When the reaction O-H* + Mo(NtBu)2(NMe2)2 → O-Mo(NtBu)2(NMe2)* + HNMe2 (Mo(NtBu)2(NMe2)2 = bis(tert-butylimido)bis(dimethylamido)molybdenum) at a full inhibitor layer of bis(dimethylamino)dimethylsilane (bound by SiMe2(NMe2)2 + H* → SiC4H12N* + C2H7N; 1.8 per nm²) on amorphous Al$_2$O$_3$ surface bearing 7.2 OH groups per nm² (slab cell with a surface area of 1.11 nm²) is calculated with r2SCAN+rVV10 (remark: not checked against measurements; one patch of a glass that a learned potential made; the separated products may be too high; the slab has a lower form), the net reaction energy with reactants and products at infinite separation is 0.29 eV.
When V_S near the a-SiO$_2$/1L-MoS$_2$ interface (1.5 Å inside the 1L-MoS$_2$ from interface 2, site with 3 bonds to Mo) is calculated with HISS (remark: one site in one model; the defect moves or rebonds away from this site; not converged with the cell's size; the same calculation in HSE06 missed its lab check), the (+1/0) charge transition level above the VBM of monolayer MoS$_2$ is 0.17 eV.
When the gas-phase reaction Sn(CH2tBu)Cl3 → SnCl3 + CH2tBu is calculated with r2SCAN-D4//PBE0-D3(BJ), the bond dissociation enthalpy (BDE) at 298 K is 250.3 kJ/mol.
We ran B2GP-PLYP-D3(BJ)//ωB97X-D3(BJ) on the gas-phase dissociation IrCp(CO)(PMe3) → IrCp(PMe3) + CO (remark: not checked against measurements) and found that its BDE(0 K) is 3.49 eV.
When the gas-phase reaction Al(C2H5)2(dmap) → Al(CH3N(CH3)CHCH(CH3)O)(C2H5) + C2H6 (dmap: 1-dimethylamino-2-propoxide) is calculated with PBE0-D3(BJ) (remark: not checked against measurements), the heat of reaction, ΔH, at 298 K is 156.8 kJ/mol and the reaction entropy at 298 K and 1 bar is 158 J/(mol K).
When an isolated system of one neutral hydrogen atom and one neutral indium atom (lowest state found, referenced to the free atoms) is calculated with scalar-relativistic ωB97M-V (remark: not checked against measurements), the interatomic potential energy U(r) at r = 0.05 Å is 9180.9 eV, the interatomic potential energy U(r) at r = 0.07 Å is 5733.2 eV, the interatomic potential energy U(r) at r = 0.1 Å is 3332.9 eV, the interatomic potential energy U(r) at r = 0.125 Å is 2302.8 eV, the interatomic potential energy U(r) at r = 0.15 Å is 1675.1 eV and the interatomic potential energy U(r) at r = 0.2 Å is 993.4 eV.
We ran PBEsol on r2SCAN geometries on ruthenium diffusion by exchange with a vacancy in Cu [Fm-3m, no. 225] (substitutional on the Cu site, paired with V_Cu) (remark: the same calculation in r2SCAN missed its lab check on differences between solutes) and found that its Q with thermal equilibrium vacancies is 2.54 eV and its diffusion activation energy at constant vacancy concentration is 1.28 eV.
When an isolated system of one neutral cobalt atom and one neutral platinum atom (lowest state found, referenced to the free atoms) is calculated with scalar-relativistic Hartree-Fock (remark: not checked against measurements; lacks spin-orbit coupling, which matters here), the interatomic potential energy U(r) at r = 1.6 Å is 11.25 eV, the interatomic potential energy U(r) at r = 1.8 Å is 4.394 eV and the interatomic potential energy U(r) at r = 2 Å is 1.281 eV.
We ran PBEsol Born charges on the cell's unreacted O-H bonds (4, held in place) around the step O-H* + Si2Cl6 → O-Si(SiCl3)Cl2* + HCl (SiCl3 = trichlorosilyl) on amorphous SiO$_2$ slab bearing 4.1 OH per square nanometer of surface (A$_{cell}$ = 1.5 nm²) (remark: not checked against measurements; one small patch, and a learned potential made the glass; the product may have lower forms; rough, from few k-points) and found that its total IR intensity of their stretching modes after the reaction step (electric field normal to the surface) is 39 km/mol.
We ran PBEsol ΔSCF on r2SCAN+rVV10 geometries on a C atom (bonded to 3 H, and to Ru of the surface) of intact adsorbed AlMe3 on Ru(0001)-(2×2) with 0.25 ML of O in hcp sites (adsorbed at an areal density of 0.99/nm²) (remark: not checked against measurements; partly dissociated, with a bond stretched by over 18%; at best metastable, as a reacted form is lower) and found that its ΔBE(C 1s) vs. C bonded to 3 H and Al in AlMe3(g) (adsorbate-free surface work function added) is -0.43 eV.
When the reaction cyclo[C(CH2CH3)(SiI3)CHCHCHCH]* → (EtCp)* + SiI3* on Ni-terminated δ-Ni2Si(100) (axes b < a < c) is calculated with RPBE//rev-vdW-DF2 (remark: not checked against measurements), the reaction energy with each species adsorbed separately is -1.93 eV.
We ran rev-vdW-DF2//r2SCAN+rVV10 on the reaction Zn(N2H4)2* + 2 F* → Zn vacancy + ZnF2(N2H4)2(g) at a top Zn atom (originally bonded to 4 F and 1 O) on fluorinated wurtzite ZnO(10-10), with 11.9 F per nm² (1.34 nm² cell) (remark: not checked against measurements; a state may be metastable; the surface is metastable, as it has a lower form) and found that its E$_{des}$ of the etch product is 3.00 eV.
We ran r2SCAN on HSE06 geometries on a carbon–silicon divacancy (V$_\text{C}$–V$_\text{Si}$) in 4H-SiC [P6$_3$mc, no. 186] (4H polytype, charge -1, spin 1/2, on the quasi-cubic site of C and the quasi-cubic site of Si, about Cs symmetry, nucleus: Si with 4 C at 1.84 to 1.90 Å, 1.84 Å from the atom with the most spin) and found that its net unpaired spin inside the atomic Voronoi polyhedron is 0.007 electrons.
When the reaction Si-C + H2 → Si-H + H-C of one molecule with one Si-C bond in amorphous SiBCN network in which 8% of the atoms are hydrogen (simulation cell Si$_{28}$B$_{24}$N$_{54}$C$_8$H$_{10}$) (avg. over 3 typical bond sites) is calculated with PBE0-D3(BJ) on r2SCAN+rVV10 geometries (remark: the same calculation in r2SCAN+rVV10 missed its lab check on reaction energies; the glass is a bond-switching model; this glass's gap and easiest reactions may be those of defects; many such bonds gave no path), the ΔE$_{rxn}$ (vs. free molecule + empty glass, negative = favourable) is 0.72 eV.
We ran r²SCAN on a tungsten-for-hafnium substitution (W$_\text{Hf}$) in monoclinic HfO$_2$ [P2$_1$/c, no. 14] (remark: this charge state isn't settled) and found that its shortest W–O bond length, q = -2 is 2.04 Å and its W displacement from the ideal lattice site, charge state -2 is 0.46 Å.
When an isolated pair of neutral C and Cs atoms (lowest electronic state found, spin-unrestricted) is calculated with scalar-relativistic r2SCAN, the net number of unpaired spins at a separation of 0.45 Å is 1, the net number of unpaired spins at a separation of 0.5 Å is 1, the net number of unpaired spins at a separation of 0.6 Å is 1, the net number of unpaired spins at a separation of 0.7 Å is 1, the net number of unpaired spins at a separation of 0.8 Å is 1 and the net number of unpaired spins at a separation of 0.9 Å is 1.
We ran RPBE//rev-vdW-DF2 on the SiBr$_2$CH$_3$ adsorbate on Mo(110) (remark: the same calculation in rev-vdW-DF2 missed its lab check; some starts fell apart, so it may be short-lived) and found that its formation energy referenced to gas-phase CH$_4$, SiH$_4$, HBr and H$_2$ is -0.79 eV.
We ran LDA on r2SCAN geometries on the (0001) intrinsic stacking fault with ...ABABCBCB... stacking in Os [P6$_3$/mmc, no. 194] (3% compressive strain normal to the plane, including the work done against the constant normal stress) (remark: not checked against measurements) and found that its planar fault energy is 527 mJ/m².
When 1T-TiTe$_2$ (crystal structure from r2SCAN) is calculated with PBEsol (remark: without dispersion, so weakly bound layers or chains may lie too far apart; the lattice has imaginary phonons at 295 K in one or more functionals), the ρ₀λ product along a (constant mean free path approximation) is 21.4 ×10⁻¹⁶ Ω m², the c-axis ρ₀λ figure of merit in the constant-mean-free-path approximation is 66.7 ×10⁻¹⁶ Ω m² and the ρ$_{0λ}$ from the directionally averaged conductivity in the constant-mean-free-path approximation is 27.7 ×10⁻¹⁶ Ω m².
We ran B3LYP-D4/C-PCM on the second transition state in the aqueous oxidation of the Si-Si bond of Si(OSiH3)(SiH3)(OH)-SiH3 (a cluster model of silicon with oxygen) by HO2⁻ (3 further explicit waters, etchant at 1 mol/L, multistep oxidation; at this point: Si-O forms, Si-Si breaks, O-O breaks and H transfer) and found that its Si–Si distance to the leaving group is 2.478 Å and its magnitude of the imaginary wavenumber is 354 cm⁻¹.
We ran HSE06 on r2SCAN geometries on an In atom (with a share of the trapped electrons; neighbours O at 2.14, 2.15 and 2.24 Å; nearest metal Zn at 2.52 Å; 1.83 Å from the defect) at an O vacancy holding one H (charge -1; as H on metal; the missing O was bonded to 1 In, 1 Ga and 1 Zn; nearest metals Zn at 1.8 Å, In at 1.8 Å, In at 2.8 Å, In at 2.9 Å and Ga at 3.1 Å) in amorphous In-Ga-Zn-O (In:Ga:Zn = 4:2:3) (remark: such values missed their lab check, which had only other elements; a learned potential made the glass; metals trap two of the electrons, and in HSE06 such forms are almost never as stable as charge +1) and found that its ¹¹⁵In C_Q is -478 MHz and its electric field gradient asymmetry parameter is 0.33.
When O-site F in amorphous Ga-Zn mixed oxide ([Ga]:[Zn] = 1:5) (Fermi level at the conduction band edge, reference states ½F$_2$ and ½O$_2$, oxygen site with original nearest neighbors Ga (1.84 Å) and Zn (1.96, 2.06, 2.15 Å)) is calculated with DD-PBE0 (remark: a learned potential made the glass; not checked against measurements; one site in one model; the ion has left its site, so it's more like an interstitial near a neutral vacancy), the formation energy in charge state -1 is -0.49 eV.
We ran r2SCAN-D4//ωB97X-D3(BJ) on electron-impact ion-pair formation from gas-phase GeCl$_2$I$_2$ giving GeCl$_2$I⁺ and I⁻ (remark: not checked against measurements) and found that its 0 K thermochemical limit for the reaction is 7.56 eV.
We ran DD-PBE0 on r2SCAN+rVV10 geometries on the 4-formula-unit SrTiO$_3$ perovskite supercell with 1 Ba substituted for Sr ((111)-oriented Pm film, misfit strain u$_m$ = -2%) (remark: not checked against measurements; for one orientation of the dopants) and found that its calculated E$_g$ is 3.28 eV.